Simulation summary

At the DFT (r2SCAN) level, Y2ScMg in Imm2 shows an average net Bader charge per Mg atom of -1.18 e.
At the DFT (r2SCAN) level, monoclinic NbV4N2 in C2/m shows an average net Bader charge per Nb atom of -0.03 e, an average net Bader charge per V atom of 0.87 e and an average net Bader charge per N atom of -1.72 e.
At the DFT (r2SCAN) level, orthorhombic Ta6CoRh5 in Immm shows an average net Bader charge per Ta atom of 1.04 e, an average net Bader charge per Co atom of -0.61 e and an average net Bader charge per Rh atom of -1.12 e.
At the DFT (r2SCAN) level, tetragonal ordered Hf0.25Zr0.5Ti0.25 in I-4m2 shows an average net Bader charge per Hf atom of -0.63 e, an average net Bader charge per Zr atom of 0.14 e and an average net Bader charge per Ti atom of 0.35 e.
According to DFT (r2SCAN), monoclinic WRh6Pt2 in C2/m has an average net Bader charge per W atom of 1.26 e, an average net Bader charge per Rh atom of -0.05 e and an average net Bader charge per Pt atom of -0.49 e.
At the r2SCAN+rVV10 level, monoclinic AlAsS3 in C2/m shows an average net Bader charge per Al atom of 2.36 e, an average net Bader charge per As atom of 0.80 e and an average net Bader charge per S atom of -1.05 e.
According to DFT (r2SCAN), TaCo2Cu in P4/mmm has an average net Bader charge per Ta atom of 1.22 e, an average net Bader charge per Co atom of -0.47 e and an average net Bader charge per Cu atom of -0.29 e.
At the r2SCAN+rVV10 level, C12H16CoN6O2S2 in P-1 shows an average net Bader charge per Co atom of 1.46 e, an average net Bader charge per C atom of 0.45 e, an average net Bader charge per O atom of -1.25 e, an average net Bader charge per N atom of -1.35 e, an average net Bader charge per H atom of 0.21 e and an average net Bader charge per S atom of 0.14 e.
According to DFT (r2SCAN), monoclinic NiRhZn4 in C2/m has an average net Bader charge per Ni atom of -0.27 e, an average net Bader charge per Rh atom of -0.71 e and an average net Bader charge per Zn atom of 0.24 e.
At the DFT (r2SCAN) level, orthorhombic ZrRhP in Pnma shows an average net Bader charge per Zr atom of 1.67 e, an average net Bader charge per Rh atom of -0.61 e and an average net Bader charge per P atom of -1.06 e.
According to r2SCAN+rVV10, tetragonal LiTl2AgSe4 in I-4 has an average net Bader charge per Li atom of 0.88 e, an average net Bader charge per Tl atom of 0.76 e, an average net Bader charge per Ag atom of 0.32 e and an average net Bader charge per Se atom of -0.68 e.
According to r2SCAN+rVV10, orthorhombic Ni2BiS in Pmma has an average net Bader charge per Ni atom of 0.11 e, an average net Bader charge per Bi atom of 0.51 e and an average net Bader charge per S atom of -0.72 e.